Simulation summary

When the (110) surface of AcPt4Hg [F-43m] is calculated with DFT-r2SCAN, the surface energy γ is 1.2 J m⁻². When a MnIr₅(111) slab [P2/m, #10] is calculated with DFT-r2SCAN, the surface energy γ is 2.4 J m⁻². When a Na₂MnGeS₄(101) slab [I4̄, #82] is calculated with DFT-r2SCAN (remark: perhaps lowered by a distortion), the surface energy γ is 0.5 J m⁻². We ran r2SCAN+rVV10 on the (010) surface of C4H4N2 [Pnnm] and found that its surface energy γ is 0.1 J m⁻². We ran r2SCAN+rVV10 on a Li₃YBi₂(011̄3) slab [P3̄m1, #164] and found that its surface energy γ is 0.7 J m⁻². When the (112) surface of RbIn4 [I4/mmm] is calculated with DFT-r2SCAN, the surface energy γ is 0.5 J m⁻². When the (001) surface of Ba2OTe [P4/nmm] is calculated with DFT-r2SCAN, the surface energy γ is 0.1 J m⁻². We ran DFT-r2SCAN on an Al₃BC₃(0001) slab [P6₃/mmc, #194] (remark: may be polar) and found that its surface energy γ is 2.1 J m⁻². When a Lu₄CoGe₈(001) slab [Pmm2, #25] (spin-restricted) is calculated with DFT-r2SCAN, the surface energy γ is 1.2 J m⁻². When a cotunnite-type strontium hydride(100) slab [Pnma, #62] is calculated with r2SCAN+rVV10, the surface energy γ is 0.6 J m⁻². We ran DFT-r2SCAN on the (100) surface of Ba2YFe3O8 [P4/mmm] and found that its surface energy γ is 1.1 J m⁻². We ran DFT-r2SCAN on the (101) surface of HfMn4Ni15 [P4/mmm] and found that its surface energy γ is 2.6 J m⁻². We ran DFT-r2SCAN on a lithium monophosphide(001) slab [P2₁/c, #14] and found that its surface energy γ is 0.4 J m⁻². We ran DFT-PBEsol on a La₃Co₂Ga₃(001) slab [C2/m, #12] (spin-restricted) and found that its surface energy γ is 1.0 J m⁻². We ran r2SCAN+rVV10 on a boron iodide(202̄1) slab [P6₃/m, #176] and found that its surface energy γ is 0.1 J m⁻². When the (110) surface of CaCu2Zn9 [I41/amd] (another cut) is calculated with DFT-r2SCAN, the surface energy γ is 1.2 J m⁻². When an ilmenite cobalt(II) titanate(0001) slab is calculated with DFT-r2SCAN, the surface energy γ is 0.9 J m⁻². We ran DFT-r2SCAN on a FeZn(101) slab [P4/mmm, #123] and found that its surface energy γ is 1.7 J m⁻². When an Ag₂HgTeBr₂(110) slab [Cmc2₁, #36] is calculated with DFT-r2SCAN, the surface energy γ is 0.1 J m⁻². We ran DFT-r2SCAN on the (01-12) surface of V8Ga [R-3] and found that its surface energy γ is 2.5 J m⁻². When an Ag₂PbGeS₄(001) slab [Ama2, #40] is calculated with DFT-r2SCAN, the surface energy γ is 0.3 J m⁻². We ran DFT-r2SCAN on a half-Heusler ThRhSb(110) slab and found that its surface energy γ is 1.2 J m⁻². When a Ti₆PtSb(321) slab [Pm3̄, #200] is calculated with DFT-r2SCAN, the surface energy γ is 2.1 J m⁻². We ran DFT-r2SCAN on a Li₄MgGe(112̄4) slab [P6/mmm, #191] and found that its surface energy γ is 0.7 J m⁻².